First-principles data

We ran DFT-LDA on Au incorporated on the Ru sublattice (Au_Ru) in CaRu₂Zn₂B in P4/mmm, No. 123 (1 in 8) and found that its density of states within about 0.4 eV of the Fermi energy is 0.504 states/eV per atom. We ran HSE06 hybrid DFT on Al substituting for Zn in Ti2ZnN in P63/mmc (1 in 8) and found that its density of states within about 0.4 eV of the Fermi energy is 0.329 states/eV per atom. When Pd incorporated on the Co sublattice (Pd_Co) in V₃Co in Pm-3n, No. 223 (1 in 8) is calculated with BEEF-vdW (remark: doubtful: the average over energy may be far from the value at the Fermi level itself, and can even change the other way), the density of states within about 0.4 eV of the Fermi energy is 1.179 states/eV per atom. We ran DFT (PBEsol) on ScAgZn₄ in P6₃mc, No. 186 and found that its density of states within about 0.4 eV of the Fermi energy is 0.511 states/eV per atom. We ran r2SCAN meta-GGA on Sr3Au2Al7 in C2/m and found that its density of states within about 0.4 eV of the Fermi energy is 0.394 states/eV per atom. When K substituting for Y in ThSi2-type YSi2 in I41/amd (10% K) is calculated with HSE06 hybrid DFT, the density of states within about 0.4 eV of the Fermi energy is 0.346 states/eV per atom. When Li incorporated on the Be sublattice (Li_Be) in Be₂Hf in P6/mmm, No. 191 (1 in 24) is calculated with DFT (PBEsol), the density of states within about 0.4 eV of the Fermi energy is 0.599 states/eV per atom. When Sn incorporated on the Ni sublattice (Sn_Ni) in D011 NiAl₃ (1 in 8) is calculated with BEEF-vdW, the density of states within about 0.4 eV of the Fermi energy is 0.273 states/eV per atom. We ran rVV10 on Sb substituting for Te (site 4 of 6) in Ge3Bi2Te6 in Cm (1 in 18) and found that its density of states within about 0.4 eV of the Fermi energy is 0.195 states/eV per atom. When Ga incorporated on the In sublattice (Ga_In) in CaLaZnIn in F-43m, No. 216 (1 in 8) is calculated with HSE06 hybrid DFT, the density of states within about 0.4 eV of the Fermi energy is 0.443 states/eV per atom. When a neutral Cr self-interstitial (Crᵢ) in CrCdO₆I in P312, No. 149 (27-atom cell) is calculated with DFT (PBEsol) (remark: not the ground state), the density of states within about 0.4 eV of the Fermi energy is 0.251 states/eV per atom, the spin polarization near the Fermi level is 98.76 %, the net spin magnetization integrated over the cell is 9 Bohr magnetons and the maximum spin magnetic moment on a single atom is 2.173 Bohr magnetons. We ran AM05 on Sc incorporated on the Mo sublattice (Sc_Mo) in δ1-MoN (25% Sc) and found that its density of states within about 0.4 eV of the Fermi energy is 0.295 states/eV per atom.